crystal & system & theory & remark & result \\
\hline
Mo substituting for Si at the coincidence interface of tetragonal MoSi2(110) with N-terminated TiN(111) & substituting on the most compressed Si site, one antisite atom per 0.71 nm², matched at 4:9 surface cells, rotated by 0.1°, TiN strained by 0.9% and 0.6% & DFT-r2SCAN & not checked against measurements; an idealized interface, with no sites tried inside the TiN; the antisite atom relaxes over 1 Å off that site & energy change on moving the solute from a substitutional site in bulk MoSi$_{2}$ to the segregation site -3.29 eV \\
zinc-blende indium phosphide & O$_{\mathrm{P}}$–P$_{\mathrm{In}}$ pair, charge-state-specific ground-state geometry & DFT-r2SCAN & one charge would lose its carrier to a band & transition level (3+/+) above E$_{v}$ -0.16 eV; pressure coefficient of the (+3/+1) transition level relative to the valence band maximum -91 meV/GPa; ∂(E$_{CBM}$ − ε(+3/+1))/∂P 176 meV/GPa \\